{"compound": "silicon", "system": "Ir_Si center, charge 0, spin 1/2, about C3v symmetry, nucleus: Si with 4 Si at 2.35 to 2.36 Å, 3.95 Å from the atom with the most spin, mean of 3 alike", "method": "PBEsol on HSE06 geometries", "∫(ρ↑ − ρ↓) dV over the atom's Voronoi cell [electrons]": 0.038}
{"compound": "zinc-blende silicon carbide", "system": "N_i center, 3C polytype, charge 0, spin 1/2, about C2v symmetry, nucleus: Si with 4 C at 1.85 to 1.89 Å, 4.41 Å from the atom with the most spin, mean of 4 alike", "method": "r²SCAN on HSE06 geometries", "∫(ρ↑ − ρ↓) dV over the atom's Voronoi cell [electrons]": 0.006}
{"compound": "monoclinic hafnium oxide", "system": "P_O center, charge 0, spin 1/2, on the O site with 3 Hf at a mean 2.08 Å, about C1 symmetry, nucleus: O with 3 Hf at 2.06 to 2.17 Å, 2.59 Å from the atom with the most spin", "method": "r²SCAN on HSE06 geometries", "remark": "this charge is never the stable one", "∫(ρ↑ − ρ↓) dV over the atom's Voronoi cell [electrons]": 0.038}
{"compound": "β-silicon nitride", "system": "Au_i center, charge -2, spin 1/2, about Cs symmetry, nucleus: Si with 4 N at 1.74 to 1.79 Å, 2.92 Å from the atom with the most spin", "method": "DFT-HSE06", "remark": "this charge is never the stable one", "∫(ρ↑ − ρ↓) dV over the atom's Voronoi cell [electrons]": 0.006, "s-projected spin magnetization within the atom's PAW sphere [electrons]": 0.001, "p contribution to the site's PAW-sphere spin magnetisation [electrons]": -0.001}